{"formula": "amorphous TiO₂ with 4.1 OH/nm²", "case": "reaction O-H* + HfCp(NMe2)3 → O-Hf(C5H5)(NMe2)2* + HNMe2 (HfCp(NMe2)3 = (cyclopentadienyl)tris(dimethylamido)hafnium), 1.46 nm² periodic slab, gas held at 10 Pa", "xc": "transition-state theory on rev-vdW-DF2//r²SCAN+rVV10", "remark": "not checked against measurements; an upper limit; one patch of a glass that a learned potential made", "Arrhenius activation energy of desorption of the gaseous product (250 °C) [eV]": 1.20, "log10 of the rate constant of desorption of the gaseous product in s⁻¹ (250 °C)": 6.8}
{"formula": "gas-phase reaction InCl2(NHtBu) → InCl2 + NHtBu", "xc": "a collision-limit estimate on CCSD(T)//PBE0-D3(BJ)", "remark": "not checked against measurements", "log10 of an upper bound on the high-pressure rate constant in s⁻¹ (200 °C)": -10.5, "log10 of an upper bound on the high-pressure rate constant in s⁻¹ (300 °C)": -5.2, "log10 of an upper bound on the high-pressure rate constant in s⁻¹ (400 °C)": -1.5}
{"formula": "a-Ga-Zn-O (cation ratio Ga:Zn = 5:1)", "case": "H on metal at an O vacancy holding one H (charge +1)", "xc": "r²SCAN", "remark": "such values missed their lab check, which had only other elements; a learned potential made the glass; some sites include a lasting rearrangement of the glass", "size of the quadrupole coupling C_Q of ²H (mean over 6 sites) [MHz]": 0.080, "size of the quadrupole coupling C_Q of ²H (lowest of 6 sites) [MHz]": 0.060, "size of the quadrupole coupling C_Q of ²H (highest of 6 sites) [MHz]": 0.106, "scatter (1σ) of the size of the quadrupole coupling C_Q of ²H (over 6 sites) [MHz]": 0.016}
{"formula": "β-Si₃N₄(0001) surface bearing 6.0 NH₂ and 6.0 NH per nm², with 1.3 HF per nm² adsorbed", "case": "reaction HF(g) → HF(surface, split or whole), cell area 1.50 nm²", "xc": "HSE06//r²SCAN+rVV10", "remark": "not checked against measurements", "mean reaction energy (from zero up to this coverage) [eV]": -0.96, "mean reaction energy (from 0.7 per nm² up to this coverage) [eV]": -1.12}
{"formula": "the gas-phase reaction GeH3(iPr) → GeH4 + propene", "xc": "ωB97M-V", "remark": "not checked against measurements", "activation enthalpy at 298 K (one step) [kJ/mol]": 394.4, "Gibbs energy of activation at 298 K and 1 bar (one step) [kJ/mol]": 392, "Gibbs energy of activation at 500 K and 1 bar (one step) [kJ/mol]": 391, "Gibbs energy of activation at 700 K and 1 bar (one step) [kJ/mol]": 390, "activation entropy at 298 K and 1 bar (one step) [J/(mol K)]": 8}
{"formula": "wz-AlN:Mg,Ta with 16.7% Mg and 8.33% Ta as percentages of all cation sites", "case": "film orientation (0001), -2% biaxial strain, Al₃₆Mg₈Ta₄N₄₈ simulation cell, one quasi-random structure", "xc": "r²SCAN", "remark": "not checked against measurements", "static permittivity perpendicular to c (at fixed strain)": 8.25, "static permittivity along c (at fixed strain)": 9.81}
{"formula": "NiSi2", "sg": "Fm-3m", "case": "Li on Ni's site", "xc": "PBEsol", "remark": "not checked against measurements", "isotropic principal value of the elastic dipole (positive if it expands the crystal) [eV]": 4.1}
{"formula": "the reaction hfac* → CF3C(O)CC(CF3)O* + H* on Ru(0001)", "case": "hfac: hexafluoroacetylacetonate", "xc": "harmonic transition-state theory on r²SCAN+rVV10//rev-vdW-DF2", "remark": "the same calculation in rev-vdW-DF2 missed its lab check on barriers", "log10 of the forward rate constant in s⁻¹ (200 °C)": 5.0, "log10 of the forward rate constant in s⁻¹ (300 °C)": 6.6, "log10 of the forward rate constant in s⁻¹ (400 °C)": 7.7, "log10 of the backward rate constant in s⁻¹ (300 °C, per site at unit coverages)": 5.4}